| crystal | space group | case | functional | Bader charge on Mg for defect charge state q = -1 [e] |
|---|---|---|---|---|
| Al3 Ga1 P4 | P-43m, No. 215 | Mg dopant on a Ga site (Mg_Ga), chemically ordered alloy | r2SCAN meta-GGA | 1.61 |